First-principles data

vacuum-separated HfO2 (011) slab containing 8 cation planes and constructed from the non-centrosymmetric orthorhombic structure (space group Pca2_1), polar axis [001], 3 added O (peroxo) per side per 37 Å² cell | r2SCAN+rVV10 (remark: not checked against measurements) | parent-crystal ΔE vs. bulk monoclinic (P21/c) 44.8 meV per cation | E_vac at the face with positive polarisation charge referenced to E_vac at the face with negative polarisation charge -1.24 eV